1. dehydrated surface of amorphous SiO2 bearing strained, exposed Si centers and 1.4 free OH groups per square nanometer, reaction SiMe3(NMe2) → SiMe3* + NMe2* (opening one of the surface's Si-O bonds; SiMe3(NMe2) = (dimethylamino)trimethylsilane), 1.45 nm² cell: ωB97M-V//r2SCAN+rVV10 (remark: not checked against measurements; one patch of a glass that a learned potential made; the slab has a lower form) reaction energy with the products still adsorbed, referenced to the separated reactants -3.63 eV
2. CH3CH(CH3)NCHCHNC(CH3)CH3(ads) → CH3CH(CH3)NCHCHNC(CH2)CH3(ads) + H(ads) on NiSi(111) with mixed Ni/Si termination: r2SCAN+rVV10//rev-vdW-DF2 (remark: not checked against measurements; the surface itself rearranges) reaction energy for separately adsorbed reactants and products -0.91 eV
3. clean Cu(111) surface, reaction [C2F3O2]* + Ru(tmm)(CO)3 → [C2F3O2]Ru(tmm)(CO)2* + CO (Ru(tmm)(CO)3 = tricarbonyl(trimethylenemethane)ruthenium) at a full inhibitor layer of CF3COOH (bound by CF3COOH → C2O2F3* + ½ H2; 6.1 per nm²), less one molecule per cell,, 1.48 nm² cell: optB88-vdW//r2SCAN+rVV10 (remark: not checked against measurements) reaction energy with the products still adsorbed, referenced to the separated reactants 1.58 eV, energy of the separated products relative to the separated reactants 1.62 eV
4. bare Mo(110), reaction [C2H5O]* + Hf(NMe2)4 → NMe2* + [C2H5O]Hf(NMe2)3 (Hf(NMe2)4 = tetrakis(dimethylamido)hafnium) at a full inhibitor layer of ethanol (bound by EtOH → C2H5O* + ½ H2; 5.9 per nm²), less one molecule per cell,, 1.54 nm² cell: optB88-vdW//r2SCAN+rVV10 (remark: not checked against measurements; the reference layer relaxed to a lower form) reaction energy with the products still adsorbed, referenced to the separated reactants -0.59 eV
5. Si(100)-(2×1) passivated with one F per dimer atom (two per dimer), etch step F(g) → F (on its neighbour Si), with the surface's Si-Si parted (the first reaction of F• near the Si-Si back bond of (*Si)2(*SiF)SiF), 1.18 nm² cell: HSE06-D3(BJ)//r2SCAN+rVV10 with a CCSD(T) cluster correction (remark: not checked against measurements) reaction energy from the separated reactants to the product -3.11 eV
6. otherwise H-terminated 4H-SiC(000-1) with bilayer steps, reaction SiH3Cl(g) → SiH3* + Cl* (dissociative adsorption) at two neighbouring atoms of a step's edge (bare Si and bare Si), 2.62 nm² cell: rev-vdW-DF2//r2SCAN+rVV10 (remark: not checked against measurements; a structure isn't fully relaxed; its electronic state is in doubt) reaction energy relative to the separated reactants -3.10 eV
7. CH2CHCH(CH2)O* + O* -> CH2CH(O)CHCH* + OH* on Ir (111): rev-vdW-DF2 (remark: not checked against measurements) reaction energy for separately adsorbed reactants and products 0.34 eV
8. W(110) with a terrace Cl coverage of 0.9 nm⁻², etch step *WCl3 + *Cl → WCl4(g) (the W is an adatom, and takes Cl from the terrace), 1.13 nm² cell: RPBE//r2SCAN+rVV10 (remark: not checked against measurements; a structure isn't fully relaxed) ΔE_rxn with the product adsorbed in its lowest-energy form found 0.81 eV